{"compound": "Sc3CoAs2", "space_group": "#62", "method": "r²SCAN", "magnetic moment [μB/atom]": 0.0}